Simulation summary

## gaseous In(O2CH)2, name: bis(formato)indium
r2SCAN-D4//ωB97X-D3(BJ) results
remark: not checked against measurements
vertical IE: 8.55 eV
adiabatic ionization energy (AIE): 7.57 eV
EA (vertical): 1.94 eV
adiabatic electron affinity: 2.72 eV
anion VDE: 3.31 eV